DFT results

When substitutional In (Mo site) at the mixed-character 1/2⟨111⟩ dislocation with 71° between line and Burgers vector in cubic molybdenum (Im-3m) (b = 1/2⟨111⟩, ξ ∥ ⟨111⟩, (110) glide plane, defect repeated periodically every 8.1 Å along the line) is calculated with GGA-PBEsol, the nearest-neighbor distance of In at the dislocation core is 2.76 angstrom, the Löwdin charge on In at the dislocation core is -0.80 e, the distance r from the core center, most stable site is 2.3 angstrom and the percentage excess in Voronoi volume at its preferred site in the pristine core is 12.4 %.
We ran GGA-PBEsol on substitutional In on the Al site at the 1/2⟨110⟩ edge dislocation in cubic aluminium (Fm-3m) (b = 1/2⟨110⟩, ξ ∥ ⟨112⟩, (111) glide plane, defect repeated periodically every 9.8 Å along the line) and found that its nearest-neighbor distance of In at the dislocation core is 2.82 angstrom, its Löwdin charge on In at the dislocation core is -0.07 e, its distance r from the core center, most stable site is 1.6 angstrom and its percentage excess in Voronoi volume at its preferred site in the pristine core is 7.5 %.
We ran r²SCAN on In_Si at the extrinsic Frank partial in cubic elemental silicon (Fd-3m) (Burgers vector 1/3⟨111⟩, line along ⟨110⟩, fault plane (111), core structure: 5/7 ring, with every atom fourfold, one defect per 15.4 Å of line) and found that its In nearest-neighbour distance at the dislocation core (q = -1) is 2.56 angstrom, its Löwdin atomic charge of In at the dislocation core (defect charge state -1) is -0.05 e, its distance of the lowest-energy site from the dislocation core centre, charge state -1 is 3.6 angstrom and its ΔV/V (Voronoi) of its most favorable site in the clean core (q = -1) is 10.2 %.
When one additional In atom in an amorphous SiO2 network carrying one OH group per six Si atoms (for q = 0, averaged over cells with only the lowest-energy site of each counted) is calculated with r²SCAN (remark: this method missed its lab check; the glass is a bond-switching model), the distance between In and the closest atom is 1.77 angstrom.